Calculated properties

| crystal | space group | functional | remark | formation energy referenced to the F-43m phases of SiC and SiGe [meV atom⁻¹] |
|---|---|---|---|---|
| tetragonal CGeSi<sub>2</sub> | #115 | RPA@r2SCAN | doubtful: the cell and its end members may not have kept one structure | 445.7 |